Computed values

DFT-r2SCAN gives the NbZnAl(110) surface in Imma, no. 74 (terminated by a half layer of Nb, with ZnAl beneath) a tensile surface stress averaged over directions of 1.7 N/m.
DFT-r2SCAN predicts that the LiEu4(CN2)3I3(11-22) surface in P63/mmc, no. 194 (terminated by a half layer of Eu, with a half layer of I, a half layer of N, a half layer of LiC, a half layer of N, a half layer of I, a half layer of Eu and N beneath) has an outer atoms move out from slab middle (Eu) of -0.32 Å.
DFT-r2SCAN predicts that the (001) surface of SrRh2As2 in I4/mmm (ending in half a plane of Sr over As) has a work function of 1.61 eV.
DFT-HSE06 gives the BaMn2P2(101) surface in I4/mmm, no. 139 (terminated by a half layer of Ba, with Mn beneath, from the bulk band edges) an ionization energy of 2.62 eV.